Computed values

Calculations on In6NP4As in R3 with r2SCAN+rVV10 yield an energy of formation of -0.26 eV/atom. With GGA-PBEsol, we obtain for columbite-type SnO2 an energy of formation of -1.73 eV/atom. Experiment gives SnO2 (tetragonal, P42/mnm) a formation enthalpy of -577.6 kJ/mol (298.15 K). Calculations on Na4CsI5 in Immm with GGA-PBEsol yield an energy of formation of -1.43 eV/atom. With r2SCAN+D3(BJ)-ATM, we obtain for Sr2GeO4 in Ama2 an energy of formation of -2.73 eV/atom. With HSE, we obtain for B2 NiAl in Pm-3m (remark: doubtful: it includes the strain energy of another functional's geometry) an energy of formation of -0.73 eV/atom. Experiment gives it a formation enthalpy of -120 kJ/mol (B2). Calculations on Na2LaBiSe4 in P2/m with r2SCAN+D4 (remark: doubtful: it includes the strain energy of another functional's geometry) yield an energy of formation of -1.43 eV/atom. Calculations on chalcopyrite MgSnAs2 with HSE yield an energy of formation of -0.41 eV/atom. Calculations on Pb4SSeTe2 in R3m with rMS-RPBEl (remark: doubtful: it includes the strain energy of another functional's geometry) yield an energy of formation of -0.27 eV/atom. Calculations on HfTaN in P3m1 with r²SCAN yield an energy of formation of -1.20 eV/atom. With LDA, we obtain for CaPdO3 in P6_322 an energy of formation of -1.79 eV/atom. With rSCAN, we obtain for YAgTe2 in Pmm2 (remark: doubtful: it includes the strain energy of another functional's geometry) an energy of formation of -0.98 eV/atom. Calculations on Ca2SnSiAs4 in I-4 with PET-OMAD-S (machine-learned potential) yield an energy of formation of -0.51 eV/atom. Calculations on MgSiO3 in R32 with SCAN yield an energy of formation of -2.95 eV/atom. Experimentally, MgSiO3 (enstatite, Pbca) has a formation enthalpy of -1549 kJ/mol, or -3.2109 eV/atom (298 K). With PET-OMat-S (machine-learned potential), we obtain for HfAl7 in Fm-3m an energy of formation of -0.17 eV/atom. Calculations on InGaBAlP4 in Pm with GGA-PBEsol yield an energy of formation of -0.19 eV/atom. Calculations on SrCa2AgN in P4/mmm with LAK yield an energy of formation of -0.51 eV/atom. With HSE, we obtain for Ni2AgAu in P2/m (remark: doubtful: the cell isn't fully relaxed) an energy of formation of 0.01 eV/atom. With LDA, we obtain for Ba4N2FCl in R-3m an energy of formation of -2.09 eV/atom. Calculations on CuGaS2 in R-3m with r²SCAN yield an energy of formation of -0.50 eV/atom. With r²SCAN, we obtain for TiNbMoSi6 in P2 an energy of formation of -0.51 eV/atom. With HSE, we obtain for WMoRu4Cu2 in Amm2 (remark: doubtful: it includes the strain energy of another functional's geometry) an energy of formation of 0.13 eV/atom. Calculations on Mo2Al in I4/mmm with PET-MAD-S 1.6 (machine-learned potential) yield an energy of formation of -0.19 eV/atom. Calculations on CdAg2SnTe4 in I-42m with r²SCAN yield an energy of formation of -0.27 eV/atom. Calculations on CdSiP2 chalcopyrite with r²SCAN yield an energy of formation of -0.29 eV/atom. In experiments on CdSiP2 (I-42d), the formation enthalpy is -108.8 kJ/mol, or -0.2819 eV/atom.